When the elementary step Si3H8* + * → SiH3SiHSiH3* + H* on NbSi2(10-12) with Si termination is calculated with RPBE//rev-vdW-DF2 (remark: it probably has a faster way to split), the activation energy (Ea) relative to the adsorbed reactant state is 0.20 eV and the energy of the activated complex relative to the reactant in the gas phase is 0.04 eV.